Calculated properties

According to DFT-HSE06, AgBi3Te4 in I4/mmm has an average volume per atom of 31.6 A^3/atom.
At the DFT-r2SCAN level, the (1 1 0) facet of Co2CuAl3 in P4/mmm (8.0 Å film) shows a workfunction of 4.83 eV.
According to DFT (LDA), the (1 0 0) facet of Ag2H2F5 in Immm (7.1 Å film) (remark: doubtful: it includes the strain energy of another functional's geometry) has a surface energy σ of 0.45 J/m^2.
At the DFT-r2SCAN level, HfZr2S6 in P-3m1 shows an average volume per atom of 19.5 A^3/atom.
According to PET-OMat-S (machine-learned potential), a neutral vacancy on the Zn sublattice (next to 1 Pt and 2 Zn) in Y2PtZn3 in Pmm2 (24-atom cell, from the pure elements) has a ΔEf of 1.38 eV.
At the MACE-MPA-0 (machine-learned potential) level, Ag6Cu3Al2In in C2/m shows an average volume per atom of 16.2 A^3/atom.
According to DFT-r2SCAN, Br at the Se position (4-fold site) in Chevrel-phase LaMo6Se8 (1 in 16) has a cell length a of 9.630 Å, a c-axis length of 12.03 Å, an average distance from the dopant site to its 4 nearest neighbors of 2.730 Å and a relative change in mean atomic volume of 1.080 %.
According to SevenNet-l3i5+D3(BJ) (machine-learned potential), Ca6SnSiO2 in Pmma has a Debye temperature from elastic wave velocities of 415.9 K.
According to PBEsol+D3(BJ), Sb at the Sn position in Au4Sn3 in I-43d (1 in 12) has an average DOS within approximately ±0.4 eV of the Fermi level of 0.368 states/eV per atom.
At the MACE-MPA-0 (machine-learned potential) level, Cs2KRhCl6 in Fm-3m shows a Hill-averaged shear modulus GH of 8.44 GPa, an E_Hill of 21.42 GPa, a single-crystal elastic constant C11 of 33.32 GPa, a single-crystal elastic constant C12 of 6.47 GPa, a single-crystal elastic constant C44 of 6.13 GPa and a polycrystalline Poisson's ratio ν (Hill average) of 0.269.
At the DFT-HSE06 level, Ga at the Pb position (next to 4 S and 2 Se) in PbSnSSe in P2/m (1 in 8) shows a calculated E_gap (HOMO-LUMO) of 0.000 eV.
According to mBEEF, the (010) surface of BaAg5Zn2 in Immm (11.4 Å film) has an average DOS within approximately ±0.2 eV of the Fermi level of 0.381 states/eV per atom.
According to DFT-HSE06, W at the Sn position in A15 Mo3Sn in Pm-3n (1 in 8) has an average DOS within approximately ±0.4 eV of the Fermi level of 0.503 states/eV per atom.
According to DFT-r2SCAN, Sr at the Ba position in Ba2TiRuO6 in I4/mmm (1 in 6) has a ΔE_sub of -0.13 eV.
At the DFT-HSE06 level, a neutral vacancy on the O sublattice (next to 2 Ge) in strontium orthogermanate in I4/mmm (35-atom cell) shows an average outward relaxation of the first-neighbor shell around the defect of -0.107 Å and a largest displacement of a host atom of 0.283 Å.
At the MACE-MPA-0 (machine-learned potential) level, Zn3Ga5 in R-3m shows a formation energy of 0.03 eV atom⁻¹.